Computed values

[r2SCAN] zinc-blende CdTe [F-43m]: mean electron mass = 0.09 m_e; vs experimental value: electron mass 0.096 m_e (zincblende, 298 K)
[LDA] Mg2TiSiO6 [R3] (remark: doubtful): mean electron mass = 2.15 m_e
[PBE+D3(BJ)] zinc-blende BAs, under uniaxial strain of +3% in the [111] direction: mean electron mass = 0.32 m_e
[LDA] B1 LiF, at p = 6 GPa: mean electron mass = 0.97 m_e